First-principles data

When Fe₃SnSi [R3m] ((0001) in-plane biaxial strain of +2%, no out-of-plane cell relaxation) is calculated with PBE (remark: doubtful), the energy relative to the unstrained cell is 10.74 meV/atom. We ran PBEsol on Mg₂ZrTiO₆ [P4/mmm] and found that its electron effective mass is 0.27 electron masses. When ordered Ta₀.₂₅Nb₀.₇₅P [C2] ((010) plane strained biaxially by +1.5%) is calculated with PET-OMAD-S (machine-learned potential), the energy relative to the unstrained cell is 6.983 meV/atom and the mean in-plane stress, positive in tension is 4.880 GPa. We ran mBJ on MnI₂ [C2/m] (+3.6% axial strain along [010] at fixed cross-section) (remark: doubtful) and found that its electron effective mass is 1.71 electron masses.